First-principles data

aluminum nitride (AlN), complex formed by beryllium substituting for aluminum and yttrium substituting for aluminum, charge 0, spin 1/2, about C1 symmetry, nucleus: N with 1 Be at 1.79 Å and 3 Al at 1.88 to 1.89 Å, 2.61 Å from the atom with the most spin by DD-PBE0 on HSE06 geometries -> isotropic part of the nitrogen-14 hyperfine tensor 17.2 MHz, dipolar hyperfine coupling T of ¹⁴N (A∥ = A_iso + 2T) 8.21 MHz, e²Qq/h (¹⁴N) 1.14 MHz, ∫(ρ↑ − ρ↓) dV over the atom's Voronoi cell 0.156 electrons
H-terminated Si0.5Ge0.5(100)-(2×1), one H per dimer atom, with F replacing H at 4.9 nm⁻², recoil ejection of SiF2 from the surface, kick along the outward normal to the group SiF2 as a whole, which has 2 Si-Si bonds to the surface and whose Si lies 3.01 Å below the highest atom, 1.22 nm² cell at 0 K by RPBE on r²SCAN geometries (remark: not checked against measurements) -> single-point removal energy of neutral SiF2 with no geometry optimization 2.87 eV
initially bare W(110), after adsorbing 10.6 Br per nm², 0.85 nm² cell by r²SCAN+rVV10 (remark: from a provisional projection) -> pre-modification mean ICOHP of the W-W back bonds that survive, at surface W that becomes bonded to 2 added Br -2.60 eV, post-modification mean ICOHP of surviving W-W back bonds at surface W bonded to 2 added Br -2.40 eV
hexagonal ruthenium (Ru) in P63/mmc, Ti_Ru + O_i defect complex, 96-site supercell, 1.86 Å apart, sharing no host neighbours, O beside 3 Ru by r2SCAN -> excess relaxation volume of the pair over the two separated defects combined -0.9 Å3, maximum displacement d_max of the host atoms 0.34 Å, q_Bader(Ti) 1.50 e, minimum Ti-Ru distance 2.55 Å, distance of the titanium atom from its nominal lattice position 0.22 Å, q_Bader(O) -1.04 e